Calculated properties

Q: What does AM05 give for MgAl4(001) surface [C2/m, #12] (12.5 Å thick film) (remark: doubtful: it includes the strain energy of another functional's geometry)?
A: The surface formation energy is 1.2 J m⁻².

Task: estimate the MACE-MPA-0 (machine-learned potential) result for the (11-20) surface of GaAlO3 [R-3] (7.4 Å film).
Answer: surface formation energy 1.5 J m⁻²

Task: estimate the PET-MAD-S 1.6 (machine-learned potential) result for orthorhombic rhodium monogermanide(100) surface (11.4 Å thick film).
Answer: surface formation energy 2.0 J m⁻²

Task: estimate the PET-OMat-S (machine-learned potential) result for AlBN2(11-20) surface [P3m1, #156] (7.2 Å thick film).
Answer: surface formation energy 1.0 J m⁻²

Task: estimate the MACE-MPA-0 (machine-learned potential) result for InAuNiSn(11-20) surface [P3m1, #156] (8.4 Å thick film).
Answer: surface formation energy 0.8 J m⁻²

Task: estimate the DFT (r2SCAN) result for the (110) surface of BaFe2S3 [Cmcm] (13.5 Å film) (remark: doubtful: it includes the strain energy of another functional's geometry).
Answer: surface formation energy 0.4 J m⁻²

Q: What does DFT (r2SCAN) give for the (010) surface of ZrO2 (zirconium(IV) oxide) [Pca21, #29] (5.1 Å thick film)?
A: The surface formation energy is 1.7 J m⁻².
Experiment gives ZrO2 (monoclinic, P21/c) a mean surface energy of 2.9 J/m² (surface enthalpy, hydrated surface, averaged over facets, calorimetry on nanoparticles).

Q: What does PET-OMat-S+D3(BJ) (machine-learned potential) give for Sr2H3I(11-20) surface [P-3m1, #164] (10.6 Å thick film)?
A: The surface formation energy is 0.6 J m⁻².